Ru substitution for Ti at the (011) TB of C54 TiSi$_2$ (one solute atom per 1.13 nm², with a the shortest axis and c the longest) was studied in RPBE (remark: not checked against measurements), where its solute binding energy at the most stable site relative to a substitutional site in bulk TiSi$_2$, negative if bound equals 0.09 eV.

An O vacancy (charge +1; the missing O was bonded to 1 In, 1 Ga and 1 Zn; nearest metals Ga at 1.5 Å, Zn at 2.0 Å, In at 2.4 Å, Zn at 3.0 Å and In at 3.6 Å) in amorphous InGaZnO4 of low density (5.24 g/cm³) was studied in LAK on r2SCAN geometries (remark: not checked against measurements; a learned potential made the glass; this form is never the stable one in HSE06), where its In, Ga and H hyperfine-induced ESR width (SD of the full spectrum about its centre) equals 63.2 mT, its standard deviation of the full EPR spectrum due to In, Ga and H hyperfine splittings excluding the largest-contributing nucleus equals 11.7 mT and its spin PR (fraction of the ~170-atom supercell) equals 0.043.

Within r2SCAN+rVV10, one Ar atom in amorphous Si$_{44}$N$_{62}$H$_{26}$ (a model of SiN:H at 20 at.% H concentration) (at one cell's lowest site, centred 2.16 Å from the nearest atom of the undisturbed glass, closest contact Ar to H 2.31 Å) (remark: not checked against measurements; the glass is a bond-switching model) is found to have an incorporation energy relative to the isolated gas species (negative if bound) of 0.42 eV and a zero-point energy correction to the solution energy of 0.02 eV.

The reaction [C4H9S]* + HfCl4 → Cl* + [C4H9S]HfCl3 at a full inhibitor layer of butanethiol (bound by BuSH + OH* → C4H9S* + H2O; 3.0 per nm²) on hydroxylated m-ZrO$_2$($\bar{1}$11) surface (4.5 bridging OH/nm²) (1.33 nm² cell) was studied in optB88-vdW//r2SCAN+rVV10 (remark: not checked against measurements), where its energy of the separated products relative to the separated reactants equals 0.99 eV.

Chromium on a lattice site in diamond cubic silicon (charge 0, spin 1, about Td symmetry, nucleus: Si with 4 Si at 2.35 to 2.36 Å, 5.95 Å from the atom with the most spin, mean of 12 alike) was studied in DD-PBE0 on HSE06 geometries (remark: may be spin-contaminated), where its Voronoi spin population of the atom equals -0.013 electrons.

The reaction HCl(g) → HCl(surface, split or whole) on pristine MgO(100) after adsorption of 5.7 HCl/nm² (1.41 nm² cell) was studied in rev-vdW-DF2//r2SCAN+rVV10 (remark: not checked against measurements; a rebuilt layer, which a real surface needn't reach), where its mean differential reaction energy over the range from zero to this coverage equals -1.17 eV and its ΔE$_r$ averaged over the coverage interval starting at 2.8 nm⁻² and ending at this coverage equals -1.10 eV.

AlN(10-10), with one OH on each top Al and one H on each top N was studied in PBEsol ΔSCF on r2SCAN+rVV10 geometries (remark: its lab check passed, but had no case like this; the surface is metastable, as it has a lower form), where its N 1s core-electron binding energy (CEBE) in the slab interior at ~6 Å depth, referred to vacuum and anchored to one measured line equals 401.87 eV.

wurtzite GaN with 50% Y on the cation sublattice (stress-free, one quasi-random Ga24Y24N48 cell) was studied in LDA (remark: not checked against measurements), where its a-axis lattice parameter equals 3.535 Å and its c-axis length equals 5.132 Å.

Within harmonic transition-state theory on optB88-vdW//rev-vdW-DF2, surface decomposition of MoBr$_2$* to MoBr* + Br* on the Si termination of Mo$_3$Si(110) (remark: the same calculation in rev-vdW-DF2 missed its lab check on barriers) is found to have a base-10 logarithm of the forward reaction rate constant in s⁻¹ at 200 °C of 8.8, a base-10 logarithm of the forward reaction rate constant in s⁻¹ at 300 °C of 9.5, a base-10 logarithm of the forward reaction rate constant in s⁻¹ at 400 °C of 10.0 and a log10 of the backward rate constant in site⁻¹ s⁻¹ at 300 °C and unit coverages of 11.7.

Within r2SCAN on r2SCAN+rVV10 geometries, an F atom (bonded to Si of the surface; one of 3 alike) of reacted SF6 (split into F3S (on Co) and 3 × F (on Si)) on clean CoSi$_2$(111) surface with Si–Co–Si trilayer termination (coverage 0.91 per nm²) (remark: other products may be lower) is found to have a ground-state Bader charge of F of -0.86 e, a Bader charge of F with the core hole (hole charge included) of -0.09 e, a change in adsorbate Bader electron population from the ground state to the core-hole state (overestimates electron transfer) of 0.38 and a difference between the highest and lowest initial-state F 1s shifts of like atoms of 0.05 eV.

Within optB88-vdW//rev-vdW-DF2, Ru(dmbd)(CO)3 adsorbed on Al-terminated RuAl(100) precovered with 4.3 C2H5 per nm² (1.61 nm² cell, dmbd: 2,3-dimethylbutadiene) (remark: the same calculation in rev-vdW-DF2 missed its lab check on clean surfaces) is found to have an adsorbate binding energy (negative = attractive) of -0.81 eV.

CaPtSn [Pnma] (r2SCAN structure, axes b < a < c) was studied in PBEsol + Boltzmann transport with a constant relaxation time (remark: the same calculation in r2SCAN missed its lab check on Hall coefficients for a constant mean free path; the mean Hall coefficient's sign depends on the scattering that is assumed), where its ordinary Hall coefficient R$_0$ at 295 K in a weak field parallel to a (negative for electron-like carriers) equals 4.59 ×10⁻¹⁰ m³/C, its normal Hall coefficient at 295 K (low field along b, negative for n-type conduction) equals -3.15 ×10⁻¹⁰ m³/C, its R$_H$ (ordinary, B → 0, B ∥ c, T = 295 K, negative if electron-like) equals -0.502 ×10⁻¹⁰ m³/C and its 295 K ordinary Hall coeff. (low field, avg. over directions, − for electrons, + for holes) equals 0.314 ×10⁻¹⁰ m³/C.

The reaction EtSH → SH* + C2H5* (EtSH = ethanethiol) on bare TiN(100) (1.16 nm² cell) was studied in r2SCAN+rVV10 (remark: not checked against measurements), where its energy change of reaction from isolated reactants to adsorbed products equals -1.50 eV.

Within r2SCAN, ruthenium on the nickel site in fluorite-type nickel disilicide (remark: not checked against measurements) is found to have a trace of the relaxation volume tensor of 3.4 Å3, a dE_f/dε for biaxial strain in the (001) plane, tension positive of -21 meV/% and a strain derivative of the defect formation energy under uniaxial tension along [100] of -6 meV/%.

Within r2SCAN, Al on Zn's site next to Na on Zn's site in wurtzite ZnO [P63mc] (charge 0) (remark: such values missed their lab check, which had only other elements) is found to have an initial-state Zn 2p BE shift vs. pristine bulk (one atom, 2.7 Å from defect center) of 0.09 eV, an initial-state Zn 2p BE shift vs. pristine bulk (one atom, 3.6 Å from defect center) of -0.18 eV, an initial-state contribution to the Zn 2p XPS binding-energy shift from the pristine crystal, averaged over 2 atoms 4.2 Å from the defect centre of 0.26 eV, an initial-state Zn 2p ΔBE referenced to the defect-free host (1 atom, distance to defect center 4.3 Å, algebraic minimum over 2 nonequivalent sites at that distance) of -0.20 eV and an initial-state ΔE$_B$(Zn 2p) w.r.t. perfect crystal (avg. of 2 atoms at r = 4.3 Å from defect center, higher-valued of 2 site types at this r) of 0.27 eV.

Within r2SCAN, an O atom (bonded to 1 Ga and 3 Zn; 3.43 Å from the defect) at an O vacancy holding one H (charge +1; as H on metal; the missing O was bonded to 2 In and 2 Zn; nearest metals Zn at 2.0 Å, In at 2.2 Å, Zn at 2.2 Å, In at 2.3 Å and Ga at 3.7 Å) in In-Ga-Zn oxide (amorphous, 5:1:6 metal atomic ratio) (remark: not checked against measurements; a learned potential made the glass; without the cell's charged background, about 0.2 eV higher per unit of positive charge; with the core hole its sign may differ) is found to have an initial-state ΔBE(O 1s) vs. the O mean in the defect-free film of 0.08 eV and an initial-state O 1s core-level binding energy shift relative to the same atom in the defect-free structure of -0.07 eV.

the reaction Ir(Cp)* → Ir* + (Cp)* on Ir(211) was studied in harmonic transition-state theory on r2SCAN+rVV10//rev-vdW-DF2 (remark: the same calculation in rev-vdW-DF2 missed its lab check on barriers; no saddle, and the path may rise further), where its base-10 logarithm of the forward reaction rate constant in s⁻¹ at 200 °C equals 6.4, its base-10 logarithm of the forward reaction rate constant in s⁻¹ at 300 °C equals 7.6, its base-10 logarithm of the forward reaction rate constant in s⁻¹ at 400 °C equals 8.4 and its log10 of the backward rate constant in site⁻¹ s⁻¹ at 300 °C and unit coverages equals 7.4.

The reaction Hf(OtBu)4 → C16H35HfO4* + H* (by C-H scission; Hf(OtBu)4 = tetrakis(tert-butoxo)hafnium) at a full inhibitor layer of ethanol (bound by EtOH → C2H5O* + ½ H2; 6.7 per nm²) on bare W(110) (1.48 nm² cell) was studied in r2SCAN+rVV10 (remark: not checked against measurements; an unconfirmed saddle), where its apparent activation energy relative to the separated reactants equals 1.87 eV, its transition-state energy relative to the adsorbed state equals 2.65 eV and its TS energy on the inhibited surface relative to that on the uninhibited surface, each at its best site equals 4.78 eV.

Within transition-state theory on rev-vdW-DF2//r2SCAN+rVV10, the reaction O-[C3H9Si]* + Ru(EtCp)2 → O-Ru(EtCp)* + [C3H9Si]EtCp (Ru(EtCp)2 = bis(ethylcyclopentadienyl)ruthenium) at a full inhibitor layer of (dimethylamino)trimethylsilane (bound by SiMe3(NMe2) + H* → SiC3H9* + C2H7N; 3.4 per nm²) on amorphous TiO$_2$ surface with an OH density of 4.1 nm⁻² (1.46 nm² cell, gas at 10 Pa) (remark: not checked against measurements; a higher saddle may lie on the way; one patch of a glass that a learned potential made; with estimated vibrations) is found to have a log10(r$_{net}$ / s⁻¹) per site at 150 °C, competing reactions neglected of -43.5, a log10(r$_{net}$ / s⁻¹) per site at 250 °C, competing reactions neglected of -35.5 and a log10(r$_{net}$ / s⁻¹) per site at 350 °C, competing reactions neglected of -30.0.

the aqueous reaction in which water splits the Si-N bond of SiH$_2$(NH$_2$)-NHSiH$_3$ (a molecular model of polysilazane or H-rich nitride) (3 further explicit waters, in pure water, associative path) was studied in r2SCAN-D4/SMD//B3LYP-D4 (remark: this method missed its lab check; in ωB97M-V/SMD it lies below a neighboring minimum, so is no barrier from that side), where its Gibbs energy ΔG of transition state 3 (hydrogen transfer step) with respect to infinitely separated reactants at 25 °C equals 4.6 kJ mol⁻¹.

Within PBEsol on r2SCAN+rVV10 geometries, a free-standing (010) film of 5 cation layers cut from polar orthorhombic (Pmn21) HfO2 (indexed on a 3.4 × 5.1 × 3.8 Å cell, bare) (remark: not checked against measurements) is found to have a γ$_{surf}$ (mean of both faces) of 1.53 J m⁻², an energy with respect to the bulk monoclinic (P21/c) phase of 607.3 meV per cation, a ΔE$_{bulk}$ of the parent phase relative to the m-phase (P21/c) of 115.1 meV per cation and a magnitude of the vacuum potential step across the slab of 0.59 eV.

Zr-doped 180° (100) domain wall (Zr on the Hf site) in the polar orthorhombic Pca2_1 phase of Hf$_{0.5}$Zr$_{0.5}$O$_2$ (with the tetragonal pattern reversed and the polar layers in register, cations ordered in planes that alternate along c, charge 0, defect at (0, 0, 0) of the non-polar parent's cell, one defect per 51 Å² of wall) was studied in LDA on r2SCAN+rVV10 geometries (remark: not checked against measurements), where its defect binding energy at the domain wall, where positive values favor binding equals 0.027 eV and its absolute difference in defect energy between the two domains equals 0.000 eV.

Within rev-vdW-DF2//r2SCAN+rVV10, bis(ethylcyclopentadienyl)ruthenium adsorbed on a full inhibitor layer of 1,3-dimethylimidazol-2-ylidene (bound by IMe → C5H7N2* + ½ H2; 3.8 per nm²), less one molecule per cell, on clean (0001) facet of Ru (1.57 nm² cell) (remark: not checked against measurements) is found to have an energy change on adsorption of the intact molecule (negative if bound) of -0.85 eV.

Within ωB97M-V/SMD//B3LYP-D4 with no outer waters, aqueous [Ru(C3H3NS)(H2O)5]³⁺ (octahedral, doublet, ligand bound by 1 ring N; ligand, in any protonation state: thiazole) is found to have a WBI(Ru–N_ring) of 0.51, a lowest Ru–H2O bond order (Wiberg) of 0.34 and a highest WBI among the Ru–H2O bonds of 0.41.

Within HSE06 on r2SCAN geometries, an In atom (bonded to 6 O at 2.11 to 2.34 Å) in amorphous In-Ga oxide (In:Ga = 3:1) (defect-free, quenched sample 3) (remark: such values missed their lab check, which had only other elements; a learned potential made the glass) is found to have a nuclear quadrupole interaction constant C_Q(¹¹⁵In) of -170 MHz.

Within transition-state theory on ωB97M(2)//PBE0-D3(BJ), the gas-phase reaction B(OMe)3 + H2O → B(OH)(OMe)2 + MeOH (remark: not checked against measurements; the barrier from the reactants' complex may be much higher) is found to have a log10 of the rate per molecule in s⁻¹ at a co-reactant partial pressure of 100 Pa and 200 °C of -8.2, a log10 of the rate per molecule in s⁻¹ at a co-reactant partial pressure of 100 Pa and 300 °C of -6.3 and a log10 of the rate per molecule in s⁻¹ at a co-reactant partial pressure of 100 Pa and 400 °C of -4.9.

Within rev-vdW-DF2//r2SCAN+rVV10, the reaction RuO4 → RuO3* + O* at a full inhibitor layer of trichloro(propyl)silane (bound by Si(nPr)Cl3 → SiC3H7Cl2* + Cl*; 2.0 per nm²) on bare Cu(111) (1.48 nm² cell) (remark: not checked against measurements; the inhibitors move aside, over an unknown barrier) is found to have an energy change of reaction from isolated reactants to adsorbed products of -2.99 eV.

Within r2SCAN ΔSCF, an N atom (bonded to 5 Ti at 2.02 to 2.13 Å; 2.7 Å from the defect's centre; 2.3 Å into the electrode from the electrode's outer plane) at Si on Ti's site (0.4 Å outside the electrode's outer plane) in a stack of TiN(001)/m-HfO$_2$(010)/TiN(001) (+3.7 O/nm²) (remark: atoms' shifts narrowly missed their lab check; one small model of the interface) is found to have a change in the same atom's N 1s binding energy on introducing the defect of -0.54 eV.

Within CCSD(T)//ωB97X-D3(BJ), gaseous ZnH(tBu) (name: (tert-butyl)hydridozinc) (remark: not checked against measurements) is found to have a VIE of 8.73 eV and an adiabatic ionisation potential (AIP) of 8.12 eV.

the gas-phase oxidative addition RhCl(CO)2 + HI → RhHClI(CO)2 was studied in ωB97X-D3(BJ), where its Hirshfeld partial charge on Rh in the reaction product equals 0.29 e.

Within harmonic transition-state theory on rev-vdW-DF2, the reaction Al(CH3CH(CH2)CH3)(hfac)* → Al(hfac)* + CH3CH(CH2)CH3* on Al-terminated θ-CuAl2(001) (hfac: hexafluoroacetylacetonate) (remark: this method missed its lab check on barriers) is found to have a base-10 logarithm of the forward reaction rate constant in s⁻¹ at 200 °C of 0.4, a base-10 logarithm of the forward reaction rate constant in s⁻¹ at 300 °C of 2.6, a base-10 logarithm of the forward reaction rate constant in s⁻¹ at 400 °C of 4.2 and a log10 of the backward rate constant in site⁻¹ s⁻¹ at 300 °C and unit coverages of 10.0.

the bimolecular step Ti(N(CH3)2)2Cl2(ad) + AlCl2(ad) → Ti(N(CH3)2)2Cl(ad) + AlCl3(ad) on the Al-terminated γ-TiAl(110) slab was studied in rev-vdW-DF2 (remark: this method missed its lab check), where its activation energy relative to the separately adsorbed reactants equals 0.46 eV.